First-principles data

When Sr3ZrTi2O9 (strontium zirconium titanium oxide) (P4/mmm, No. 123) is calculated with DFT-r2SCAN, the density ρ is 5.133 g/cm3, the average nearest-neighbor distance is 2.130 Å, the length of lattice vector a is 4.011 Å, the lattice parameter c is 11.94 Å and the ⟨dNN⟩ (Sr site, 12-fold coordination) is 2.830 Å.
When MnNi6Al (P4/mmm) is calculated with DFT-PBE, the density ρ is 7.958 g/cm3, the average nearest-neighbor distance is 2.517 Å, the length of lattice vector a is 5.041 Å, the lattice parameter c is 3.565 Å and the ⟨dNN⟩ (Mn site, 12-fold coordination) is 2.519 Å.